Computed values

GGA-PBEsol gives a (001)-oriented rutile molybdenum dioxide surface (slab thickness = 4.7 Å) an average nearest-neighbor distance of 1.867 Å, a film thickness (nucleus to nucleus) of 2.761 Å and a shortest interatomic distance of 1.847 Å.
GGA-PBEsol predicts that the (110) surface of LaAu [Pm-3m] (5.3 Å film) has an average nearest-neighbor distance of 2.996 Å, a film thickness (nucleus to nucleus) of 2.821 Å and a shortest interatomic distance of 2.996 Å.